Task: estimate the B3LYP-D4/C-PCM result for the first transition state in the aqueous cleavage of the In-N bond of InCl2(H2O)-NH2 (a cluster model of InN) by HCl (3 further explicit waters, etchant at 1 mol/L, its parts already together, a path on which the metal first binds the new group; at this point: In-Cl forms).
Answer: In-N distance (bond to the leaving group) 2.202 Å, magnitude of the imaginary frequency 54 cm-1, In-Cl distance (forming bond) 3.422 Å and angle between the forming bond and the bond to the leaving group 66 degrees

Task: estimate the PBE0-D3(BJ) result for gaseous In(iPr-fmd)3 (iPr-fmd: N,N'-diisopropylformamidinato).
Answer: In-N distance (centre to ligand) 2.261 Å, intrinsic atomic orbital charge on the central In 1.00 e and Bader charge on the central In 1.82 e

Q: What does ωB97X-D3(BJ) give for gaseous In(NH2)3 (name: triamidoindium)?
A: The In-N distance (center to ligand) is 2.018 Å and the N-In-N angle is 120 degrees.

Task: estimate the B3LYP-D4/C-PCM result for the intermediate formed during In–N scission of the InN model cluster InCl2(H2O)-NH2 by aqueous HF (3 further explicit waters, etchant at 1 mol/L, a path on which the metal first binds the new group; at this point: with the bond whole and a new group other than water on the metal).
Answer: In-N distance (bond to the leaving group) 2.260 Å, In-F distance (new bond) 2.099 Å and angle between the new bond and the bond to the leaving group 167 degrees

Q: What does ωB97X-D3(BJ) give for gaseous In(NCO)2⁺ (singlet, cation of: bis(isocyanato)indium)?
A: The In-N distance (center to ligand) is 1.906 Å and the N-In-N angle is 168 degrees.

Q: What does PBE0-D3(BJ) give for gaseous In(NEtMe)3?
A: The In-N distance (centre to ligand) is 2.034 Å, the intrinsic atomic orbital charge on the central In is 1.01 e and the Bader charge on the central In is 1.60 e.

Q: What does PBE0-D3(BJ) give for gaseous In(NMe2)?
A: The In-N distance (centre to ligand) is 2.089 Å, the intrinsic atomic orbital charge on the central In is 0.40 e and the Bader charge on the central In is 0.59 e.